First-principles data

compound  space group  case  method  remark  surface energy σ [J/m²]
IrO2  P42/mnm  (100) surface, 4.5 Å film  MACE-MPA-0 (machine-learned potential)  -  1.62
AlH3 (11-20) surface  R-3c  9.0-Å-thick slab  revPBE+D3(BJ)  doubtful: it includes the strain energy of another functional's geometry  0.84
Pb2Ru (100) surface  P42/mnm  10.1-Å-thick slab  PW91  doubtful: it includes the strain energy of another functional's geometry  0.89
YO  Fm-3m  (001) surface, 7.2 Å film  PBE  -  0.75
PtSeTe  P3m1  (11-20) surface, 5.9 Å film  PBEsol  doubtful: it includes the strain energy of another functional's geometry  0.84
SnO2  Pbca  (010) surface, 9.7 Å film  PBE+D3  doubtful: it includes the strain energy of another functional's geometry  1.54
PbBaSSe (11-20) surface  R3m  4.5-Å-thick slab  WC  doubtful: it includes the strain energy of another functional's geometry  0.42
CsCl-type RuSc (110) surface  -  9.1-Å-thick slab  MACE-MPA-0 (machine-learned potential)  -  1.81
PdSeS (100) surface  Pca21  11.4-Å-thick slab  PBEsol  -  0.79
Pb2W (0001) surface  P6222  10.1-Å-thick slab  PBE  doubtful: it includes the strain energy of another functional's geometry  0.34
L12 MnPt3  Pm-3m  (111) surface, 6.7 Å film  PBE  doubtful: it includes the strain energy of another functional's geometry  1.60
SnCdCu2O4 (010) surface  C2/m  4.9-Å-thick slab  MACE-MPA-0 (machine-learned potential)  -  0.78